corundum-type V2O3 [R-3c], +3% uniaxial strain along [0001] by PBE (remark: doubtful: the run may have ended in a false, metastable or unconverged electronic or spin state) → total magnetic moment per atom 0.52 μB/atom
face-centered cubic Au, pressurized to 2.5 GPa by PBEsol → length of lattice vector a 4.063 Å, density ρ 19.50 g/cm^3, mean nearest-neighbour (NN) spacing 2.873 Å, shortest bond length from Au to its first coordination sphere 2.873 Å, d_max from Au to its first coordination shell 2.873 Å, ΔV/V -1.352 % [measured: Au (Fm-3m) at ambient pressure: density = 19.32 g/cm³ (cast); Au (fcc, Fm-3m) at ambient pressure: a = 4.1 Å (298 K)]
WCoSi4 [P4/mmm] by PBE → density ρ 6.909 g/cm^3, mean nearest-neighbour (NN) spacing 2.358 Å, length of lattice vector a 3.547 Å, c 6.783 Å, average W-site bond length (8 nearest neighbors) 2.610 Å
CdCl2-type CoCl2, +1.6% uniaxial strain parallel to [11-20] by HSE06 → maximum spin magnetic moment on a single atom 2.688 μB [measured: unstrained CoCl2 (rhombohedral, R-3m): ordered moment = 3.1 μB (for Co, neutron diffraction)]
monoclinic InCo2Sb [P21] by r2SCAN → length of lattice vector a 4.963 Å, cell parameter along the b axis 4.949 Å, c 5.017 Å, density ρ 9.569 g/cm^3, mean nearest-neighbour (NN) spacing 2.527 Å, conventional unit cell angle β 93.50 °
monoclinic Ga6WTa [C2/m] by PBE → volume per atom 15.9 Å³/atom
orthorhombic ordered SnS0.5Se0.5 [Pmm2], +2% isotropic strain within the (001) plane by PBE+rVV10L → calculated energy band gap 0.00 eV
Sc2AlN3 [C2/m], -4.5% uniaxial strain along [100] by GLLB-SC → CBM effective mass 0.35 m0